Calculated properties

(101)[010] symmetric tilt grain boundary in θ-CuAl2
functional: RPBE
remark: not checked against measurements; a lower structure may exist; sensitive to the k-points
γGB: 0.214 J m-2